DFT results

formula; symmetry; theory; mean atomic volume [Å^3/atom]
Fe-Ni compound Fe5Ni7; C2/m; r2SCAN; 11.1